When the bond-breaking step RuO4* → RuO3* + oxygen adatom on ruthenium (0001) with a preadsorbed NH density of 7.9 nm⁻² (supercell area of 1.02 nm²) is calculated with rev-vdW-DF2 (remark: this method missed its lab check on clean surfaces' barriers; the layer rearranges into a higher form than its reference, and a lower one may exist), the energy of the activated complex relative to the reactant in the gas phase is -3.49 eV. We ran rev-vdW-DF2 on the splitting of adsorbed N2 into 2 adsorbed nitrogen atoms on the molybdenum (110) surface carrying 5.3 CN species per square nanometer (supercell area of 1.12 nm²) (remark: this method missed its lab check on clean surfaces' barriers; the layer rearranges into a higher form than its reference, and a lower one may exist; any barrier to entering the layer is left out) and found that its energy of the activated complex relative to the reactant in the gas phase is 0.04 eV.